Simulation summary

crystal; system; method; remark; result
clean (-111) facet of m-HfO₂; ligand transfer O* + Hacnac → O-H* + acnac* (acnac = 4-iminopent-2-en-2-olate), which hands acnac to a top Hf atom (originally bonded to 6 O), periodic surface cell, 1.31 nm² in area; HSE06-D3(BJ)//r2SCAN+rVV10; "not checked against measurements; the barrier may be largely the molecule's release from another site"; "E(TS) − E(adsorbed state) 0.39 eV; energy of the transition state relative to the isolated reactants -1.81 eV; reverse reaction barrier 0.49 eV"
low-cristobalite SiO₂(101) with 4.9 single silanol groups per square nanometre; "reaction O-GaMe2* + O3 → O-GaMe(OOOMe)* (oxidant's insertion; following O-H* + GaMe3 → O-GaMe2* + CH4; the grafted Ga is bonded to one O and one OH of the surface), slab model with a 1.63 nm² lateral cell"; HSE06-D3(BJ)//r2SCAN+rVV10; "not checked against measurements; a higher saddle may lie on the way; a lower path may exist; one determinant describes ozone poorly; the saddle covers only a later part of the step; the saddle may be that of another motion"; "ΔE‡ (from the start of the path) 0.03 eV; apparent activation energy (TS relative to the separated reactants) -0.41 eV"